PET-MAD-S 1.6 (machine-learned potential) run on Hf3Mo2Se9Te (No. 156) (remark: doubtful: it includes the strain energy of another functional's geometry) finished: E_f = -1.04 eV atom⁻¹
rev-vdW-DF2 run on C15H7Cl2N4O2 (No. 14), 2 GPa finished: conduction-band effective mass = 0.74 m0
vdW-DF-cx run on ZrNi2Sn (No. 194) finished: N(E) within ~0.2 eV of EF = 0.692 states/eV per atom
HSE06 run on Ir2NiSn (No. 123) finished: average volume per atom = 14.5 Å3/atom
rMS-RPBEl run on ordered Hg0.2Zn0.8Se0.8Te0.2 (No. 160) (remark: doubtful: it includes the strain energy of another functional's geometry) finished: E_f = -0.47 eV atom⁻¹
SCAN run on ZrMg2Ga (No. 139) finished: N(E) within ~0.2 eV of EF = 0.898 states/eV per atom, average Fermi velocity = 3.420 10⁵ m/s
r2SCAN run on Rb2LiRhF6 (No. 225) finished: onset energy of strong light absorption (abs. coeff. 10/μm) = 5.542 eV, 589 nm reflectivity = 6.163 %, 589 nm refractive index = 1.661, extinction coefficient κ (λ = 589 nm) = 0.000, 193 nm refractive index = 2.048, extinction coefficient κ (λ = 193 nm) = 0.104
rVV10 run on C6H6F8O6 (C2/c), at 2 GPa finished: direction-averaged hole mass mh (harmonic mean) = 2.249 m0